DFT results

Ca<sub>2</sub>AuO<sub>2</sub>Br in R-3m, no. 166 by PBEsol => directionally averaged long-wavelength refractive index 2.100, optical anisotropy Δn (n<sub>e</sub> − n<sub>o</sub>) -0.052
MgAs2O6 in P-31m by PBEsol => directionally averaged long-wavelength refractive index 1.931, optical anisotropy Δn (n<sub>e</sub> − n<sub>o</sub>) -0.229
CsLaSSe in R3m, no. 160 by PBEsol => directionally averaged long-wavelength refractive index 2.288, optical anisotropy Δn (n<sub>e</sub> − n<sub>o</sub>) -0.217
CaMg5P4 in P-3m1 by PBEsol => directionally averaged long-wavelength refractive index 2.952
AgGaGeSe4 in I-4 by r²SCAN => directionally averaged long-wavelength refractive index 2.748
Ba3TiZr2O9 in P-3m1 by PBEsol => directionally averaged long-wavelength refractive index 2.327, optical anisotropy Δn (n<sub>e</sub> − n<sub>o</sub>) -0.003
LiLaNCl in R3m, no. 160 by PBEsol => directionally averaged long-wavelength refractive index 2.332, optical anisotropy Δn (n<sub>e</sub> − n<sub>o</sub>) -0.540
Ca<sub>3</sub>S<sub>2</sub>Se in P-3m1, no. 164 by PBEsol => directionally averaged long-wavelength refractive index 2.332, optical anisotropy Δn (n<sub>e</sub> − n<sub>o</sub>) -0.006
YSi2TaO8 in I-4 by PBEsol => directionally averaged long-wavelength refractive index 2.138, optical anisotropy Δn (n<sub>e</sub> − n<sub>o</sub>) -0.038
PbSi<sub>5</sub>C<sub>6</sub> in C222, no. 21 by PBEsol => directionally averaged long-wavelength refractive index 2.893
Li<sub>2</sub>NbBiO<sub>6</sub> in R-3, no. 148 by PBEsol => directionally averaged long-wavelength refractive index 2.557
ordered Rb<sub>2</sub>Se<sub>0.5</sub>Te<sub>0.5</sub> in P4/mmm, no. 123 by PBEsol => directionally averaged long-wavelength refractive index 1.865
In<sub>2</sub>GaAl<sub>3</sub>P<sub>6</sub> in P-4m2, no. 115 by PBEsol => directionally averaged long-wavelength refractive index 3.088
KLaSe<sub>2</sub> in P-3m1, no. 164 by PBEsol => directionally averaged long-wavelength refractive index 2.310, optical anisotropy Δn (n<sub>e</sub> − n<sub>o</sub>) -0.347
NaPbSeCl in R3m, no. 160 by PBEsol => directionally averaged long-wavelength refractive index 2.417
ordered AlP<sub>0.4</sub>As<sub>0.6</sub> in I-4m2, no. 119 by PBEsol => directionally averaged long-wavelength refractive index 3.012
CsNaY<sub>2</sub>Se<sub>4</sub> in P-6m2, no. 187 by PBEsol => directionally averaged long-wavelength refractive index 2.458, optical anisotropy Δn (n<sub>e</sub> − n<sub>o</sub>) -0.230
CsRbLi<sub>2</sub>Te<sub>2</sub> in P4mm, no. 99 by PBEsol => directionally averaged long-wavelength refractive index 2.174, optical anisotropy Δn (n<sub>e</sub> − n<sub>o</sub>) -0.102
LiMgSeI in R3m, no. 160 by PBEsol => directionally averaged long-wavelength refractive index 2.015, optical anisotropy Δn (n<sub>e</sub> − n<sub>o</sub>) -0.034
MgAgVO<sub>4</sub> in I-4, no. 82 by PBEsol => directionally averaged long-wavelength refractive index 1.972, optical anisotropy Δn (n<sub>e</sub> − n<sub>o</sub>) -0.315
Ca2HgO3 in R-3m by PBEsol => directionally averaged long-wavelength refractive index 2.076, optical anisotropy Δn (n<sub>e</sub> − n<sub>o</sub>) 0.212
Li<sub>2</sub>InAsS<sub>4</sub> in I-42m, no. 121 by PBEsol (remark: doubtful) => directionally averaged long-wavelength refractive index 3.478
CsLaSe<sub>2</sub> in P-3m1, no. 164 by PBEsol => directionally averaged long-wavelength refractive index 2.333, optical anisotropy Δn (n<sub>e</sub> − n<sub>o</sub>) -0.194
ScAlO<sub>3</sub> in R3c, no. 161 by PBEsol => directionally averaged long-wavelength refractive index 2.060, optical anisotropy Δn (n<sub>e</sub> − n<sub>o</sub>) -0.065
Ba<sub>2</sub>SrB<sub>2</sub>O<sub>6</sub> in R-3m, no. 166 by PBEsol => directionally averaged long-wavelength refractive index 1.846, optical anisotropy Δn (n<sub>e</sub> − n<sub>o</sub>) -0.150
CaMgSe<sub>2</sub> in R-3m, no. 166 by PBEsol => directionally averaged long-wavelength refractive index 2.504, optical anisotropy Δn (n<sub>e</sub> − n<sub>o</sub>) 0.010
MgBiS<sub>2</sub>I in C2/m, no. 12 by r²SCAN+D3(BJ)-ATM => directionally averaged long-wavelength refractive index 2.637
Ca2BaTe3 in P-3m1 by PBEsol => directionally averaged long-wavelength refractive index 2.607, optical anisotropy Δn (n<sub>e</sub> − n<sub>o</sub>) 0.026
SrGaAlS<sub>4</sub> in P4/nbm, no. 125 by PBEsol => directionally averaged long-wavelength refractive index 2.283, optical anisotropy Δn (n<sub>e</sub> − n<sub>o</sub>) 0.203
SiO<sub>2</sub> in P6<sub>3</sub>22, no. 182, [11-20], [1-100] shear strain component = +2.25% by r²SCAN => directionally averaged long-wavelength refractive index 1.446; vs measured: unstrained SiO2 (cristobalite): refractive index 1.487 (at 589 nm)
BeZn3S4 in P3m1 by PBEsol => directionally averaged long-wavelength refractive index 2.419, optical anisotropy Δn (n<sub>e</sub> − n<sub>o</sub>) 0.049
GaAl2BN4 in I-42m by PBEsol => directionally averaged long-wavelength refractive index 2.285, optical anisotropy Δn (n<sub>e</sub> − n<sub>o</sub>) -0.051